DFT results

| Formula | Space group | Case | Method | Result | expt. |
|---|---|---|---|---|---|
| USc6C6 | P1 | - | r2SCAN | mass density 5.15 g/cc; formation energy ΔEcp relative to the most competing phases 34 meV atom⁻¹; cohesive energy per atom 6.37 eV atom⁻¹ | - |
| Zn2CuSr3Si3 | Cmcm | - | r2SCAN | mass density 4.26 g/cc; formation energy ΔEcp relative to the most competing phases 1 meV atom⁻¹; cohesive energy per atom 3.40 eV atom⁻¹; density of states at the Fermi level 0.19 per eV per atom | - |
| SnOs2Zr3LaBaS | I4/mmm | - | r2SCAN | mass density 7.92 g/cc; formation energy ΔEcp relative to the most competing phases 18 meV atom⁻¹; cohesive energy per atom 6.08 eV atom⁻¹; density of states at the Fermi level 0.30 per eV per atom | - |
| Ti2Fe3Al | P63/mmc | - | r2SCAN | mass density 5.94 g/cc; formation energy ΔEcp relative to the most competing phases -29 meV atom⁻¹; cohesive energy per atom 4.80 eV atom⁻¹; density of states at the Fermi level 0.44 per eV per atom | - |
| Cu2HgGeTeS3 | Cm | - | r2SCAN | mass density 5.91 g/cc; formation energy ΔEcp relative to the most competing phases 73 meV atom⁻¹; cohesive energy per atom 3.20 eV atom⁻¹ | - |
| SrBa3C6 | Cm | - | r2SCAN+rVV10 | mass density 4.62 g/cc; formation energy ΔEcp relative to the most competing phases -3 meV atom⁻¹; cohesive energy per atom 5.65 eV atom⁻¹ | - |
| IrLa2Si3 | C222_1 | - | r2SCAN+rVV10 | mass density 7.17 g/cc; formation energy ΔEcp relative to the most competing phases 49 meV atom⁻¹; cohesive energy per atom 6.03 eV atom⁻¹; density of states at the Fermi level 0.61 per eV per atom | - |
| LiLaSiO4 | Pnma | - | r2SCAN | mass density 4.61 g/cc; cohesive energy per atom 6.22 eV atom⁻¹ | - |
| Al8O7Cl8 | Pmm2 | - | r2SCAN+rVV10 | mass density 2.90 g/cc; formation energy ΔEcp relative to the most competing phases 74 meV atom⁻¹; cohesive energy per atom 5.12 eV atom⁻¹ | - |
| NiZrTe2 | P3m1 | - | r2SCAN | mass density 6.24 g/cc; cohesive energy per atom 4.60 eV atom⁻¹ | - |
| TlF | Pm-3m | - | r2SCAN | mass density 9.79 g/cc; cohesive energy per atom 3.25 eV atom⁻¹ | TlF (Pbcm): density = 8.4 g/cm³, cohesive energy = 3.02 eV per atom (heats of formation) |
| Nb2Sr2O7 | Cmcm | spin-unpolarized | r2SCAN | mass density 5.10 g/cc; cohesive energy per atom 6.50 eV atom⁻¹ | Nb2Sr2O7 (Cmc21): density = 5.206 g/cm³ (from XRD lattice parameters) |